Li3SbTe3 in Pna21 by r²SCAN+D4 -> net magnetization 0.00 Bohr magnetons per atom
TlAlS2 in I-42d by DFT-r2SCAN -> net magnetization 0.00 Bohr magnetons per atom
Ni2Al2Ge in P3m1 by DFT-r2SCAN -> net magnetization 0.00 Bohr magnetons per atom
MnAl2GeN4 in Pmn21 by DFT-r2SCAN -> net magnetization 0.00 Bohr magnetons per atom
Ti3Ir2AlO in Fd-3m by DFT-PBEsol -> net magnetization 0.00 Bohr magnetons per atom
LiUO3F in Pnma by r²SCAN+D4 -> net magnetization 0.00 Bohr magnetons per atom
SrCaAlTaO6 in F-43m by DFT-r2SCAN -> net magnetization 0.00 Bohr magnetons per atom
HgSiTe2 in I4/mcm by r²SCAN+rVV10 -> net magnetization 0.00 Bohr magnetons per atom